| compound | space group | method | result |
|---|---|---|---|
| Ba₂NO₆H₃ | P6̄2m | DFT-r2SCAN | n-type DOS effective mass 4.6 m0; 300 K effective density of conduction-band states NC 2.5e+20 cm⁻³; energy separation to the next conduction band 3.45 eV; effective mass of holes 1.8 m0; valence-band density-of-states effective mass 1.8 m0; valence-band effective DOS at 300 K 6e+19 cm⁻³ |
| AcInO2Se | P21/m | DFT-r2SCAN | n-type DOS effective mass 0.34 m0; 300 K effective density of conduction-band states NC 4.9e+18 cm⁻³; energy separation to the next conduction band 1.37 eV; effective mass of holes 1.5 m0; valence-band density-of-states effective mass 3.1 m0; valence-band effective DOS at 300 K 1.4e+20 cm⁻³ |
| C14H14CuN4O8 | P-1 | r²SCAN+rVV10 | n-type DOS effective mass 13 m0; 300 K effective density of conduction-band states NC 1.2e+21 cm⁻³; CB1–CB2 separation within the CBM spin channel 1.73 eV; separation between the spin-up and spin-down conduction band minima 1.78 eV; effective mass of holes 11 m0; valence-band density-of-states effective mass 6.5 m0 |
| Cs₃BaAs₂O₈ | C2/m | DFT-r2SCAN | n-type DOS effective mass 5.2 m0; 300 K effective density of conduction-band states NC 2.9e+20 cm⁻³; CB1–CB2 separation within the CBM spin channel 3.77 eV; separation between the spin-up and spin-down conduction band minima 3.54 eV; effective mass of holes 13 m0; valence-band density-of-states effective mass 11 m0 |
| TeS7Br2 | Pnma | r²SCAN+rVV10 | n-type DOS effective mass 4.3 m0; 300 K effective density of conduction-band states NC 2.3e+20 cm⁻³; energy separation to the next conduction band 0.00 eV; effective mass of holes 4.4 m0; valence-band density-of-states effective mass 6.6 m0; valence-band effective DOS at 300 K 4.2e+20 cm⁻³ |
| vanadium pentafluoride | P2₁2₁2₁ | r²SCAN+rVV10 | n-type DOS effective mass 16 m0; 300 K effective density of conduction-band states NC 1.6e+21 cm⁻³; energy separation to the next conduction band 0.00 eV; effective mass of holes 34 m0; valence-band density-of-states effective mass 39 m0; valence-band effective DOS at 300 K 6e+21 cm⁻³ |
| MnLi₂F₅ | C2/c | r²SCAN+U | n-type DOS effective mass 38 m0; 300 K effective density of conduction-band states NC 6e+21 cm⁻³; CB1–CB2 separation within the CBM spin channel 0.00 eV; effective mass of holes 18 m0; valence-band density-of-states effective mass 21 m0; valence-band effective DOS at 300 K 2.4e+21 cm⁻³ |
| Pb₅TeO₈ | P2₁/c | DFT-r2SCAN | n-type DOS effective mass 0.85 m0; 300 K effective density of conduction-band states NC 2e+19 cm⁻³; energy separation to the next conduction band 0.15 eV; effective mass of holes 2.6 m0; valence-band density-of-states effective mass 3.3 m0; valence-band effective DOS at 300 K 1.5e+20 cm⁻³ |
| HgCdCl2 | R-3m | r²SCAN+rVV10 | n-type DOS effective mass 0.35 m0; 300 K effective density of conduction-band states NC 5.2e+18 cm⁻³; energy separation to the next conduction band 2.55 eV; effective mass of holes 0.93 m0; valence-band density-of-states effective mass 3.4 m0; valence-band effective DOS at 300 K 1.6e+20 cm⁻³ |
| hexagonal yttrium(III) hydroxide | - | DFT-r2SCAN | n-type DOS effective mass 0.62 m0; 300 K effective density of conduction-band states NC 1.2e+19 cm⁻³; energy separation to the next conduction band 1.70 eV; effective mass of holes 1.3 m0; valence-band density-of-states effective mass 1.4 m0; valence-band effective DOS at 300 K 4.4e+19 cm⁻³ |
| AuLaSrTe₂Se | Cmcm | r²SCAN+rVV10 | n-type DOS effective mass 0.66 m0; 300 K effective density of conduction-band states NC 1.4e+19 cm⁻³; energy separation to the next conduction band 0.03 eV; effective mass of holes 0.68 m0; valence-band density-of-states effective mass 0.95 m0; valence-band effective DOS at 300 K 2.3e+19 cm⁻³ |
| UCa₂S₄ | Pbam | DFT-r2SCAN | n-type DOS effective mass 2.8 m0; 300 K effective density of conduction-band states NC 1.2e+20 cm⁻³; CB1–CB2 separation within the CBM spin channel 0.00 eV; separation between the spin-up and spin-down conduction band minima 0.85 eV; effective mass of holes 3.2 m0; valence-band density-of-states effective mass 4.4 m0 |